Compound  Space group  System  Method  Elastic constant C33 [GPa]  Elastic constant C44 [GPa]  Poisson's ratio (Hill average)  Longitudinal speed of sound in a polycrystal [km/s]  Transverse speed of sound in a polycrystal [km/s]  Elastic Debye temperature [K]
tetragonal RbCdCl2Br  P4/mmm  lattice fixed to that of CsCdCl2Br  DFT-HSE06  48.61  10.03  0.300  3.460  1.849  195.3
tetragonal SrCaCr2O8  I-4m2  -  DFT-PBEsol  181.5  27.73  0.343  5.429  2.653  364.8